First-principles data

At the r2SCAN meta-GGA level, an iridium interstitial in CW (space group #187) shows a net Bader charge of iridium of -0.62 e, an Ir site moment, m(Ir) of 0 μ_B, a relaxation volume of 24.3 Å3, a minimum Ir-C distance of 1.88 angstrom and a minimum Ir-W distance of 2.35 angstrom.
According to HSE06 hybrid DFT, the V_PF complex close to the Al2O3/InP(001) (In-terminated) interface (2.0 Å into the InP from interface 1, its upper cation-terminated (001) face against Al2O3) (remark: one site in one model; includes a wider rearrangement of the stack; its depth differs with its charge; not checked against measurements) has a ΔE(passivation) with F2 molecules as the source or sink of atoms, for εF at midgap in InP (negative values exothermic) of -3.95 eV and a reaction energy for defect + HF → passivated defect + 1/2 H2 (negative if exothermic), Fermi level at midgap of InP of -1.05 eV.
According to harmonic transition-state theory on r²SCAN+rVV10//rev-vdW-DF2, the reaction Ir(cod)(Cp)* + H* → Ir(cod)* + CpH* on Ir(211) (cod: 1,5-cyclooctadiene) (remark: the same calculation in rev-vdW-DF2 missed its lab check on barriers; the saddle is only one stage's, and another may be higher; the barrier may be far too high, as the path may not begin at the reactant's lowest pose; DFT didn't follow the whole path) has a log10(k_rev/s⁻¹) at 300 °C, per site at unit coverages of -28.9.
At the r²SCAN on r²SCAN+rVV10 geometries level, reacted HF (split into F (on Al) and H (on O)) on clean α-Al2O3(1-102) slab (adsorbate coverage of 0.82 per nm²) (remark: other products may be lower) shows a ΔE_vac relative to the adsorbate-free surface of 0.30 eV.